DFT results

Within HISS+SOC, LiScPt (space group P21/m) is found to have an average volume per atom of 16.9 Å3/atom.
Within r2SCAN meta-GGA, AgCu2Zn4 (space group I4/mmm) (on the lattice of MgCu2Zn4) is found to have an average nearest-neighbour interatomic distance of 2.544 Å and an average Ag-site bond length (20 nearest neighbors) of 3.121 Å.
Within DFT (PBEsol), In5GaSb5As (space group P3m1) (remark: without LO-TO splitting) is found to have a highest-frequency Γ mode without LO–TO splitting of 205 cm-1.
Within r2SCAN meta-GGA, Ba2SiS4 (space group P21/m) is found to have a max. Γ phonon freq. (computed cell) of 532.4 cm-1.